Computed values

r²SCAN+rVV10 run on near-interfacial H_i defect in the a-SiO2/single-layer MoS2 heterostructure, interface 2, 0.4 Å deep in monolayer MoS2, binds 1 O when in charge state +1 and 1 S when in charge state -1 (remark: one site in one model; a metastable level in HSE06; the same calculation in HSE06 missed its lab check) finished: transition level above valence band of monolayer MoS2 (0/-1) = 1.62 eV
r²SCAN+rVV10 run on vacant S site near the amorphous Al2O3/monolayer MoS2 interface, interface 1, 1.5 Å deep in the monolayer MoS2 (remark: one site in one model; a broken-symmetry spin state; the same calculation in HSE06 missed its lab check) finished: transition level above valence band of monolayer MoS2 (0/-1) = 1.27 eV